Computed values

Formula  Case  Theory  Remark  ⁶⁷Zn quadrupolar coupling constant C_Q [MHz]
amorphous InGaZnO4  Zn atom (bonded to 5 O; to 4 O without the defect; 3.83 Å from the defect) at an O vacancy holding two H (charge 0; as two H on metals; the missing O was bonded to 1 Ga and 2 Zn; nearest metals Zn at 1.5 Å, Zn at 2.7 Å, Zn at 2.8 Å, Zn at 3.5 Å and Ga at 3.5 Å)  LAK on r2SCAN geometries  such values missed their lab check; a learned potential made the glass; the structure isn't a minimum in HSE06; includes a lasting rearrangement of the glass; the sign means little, as η is near 1  -27.1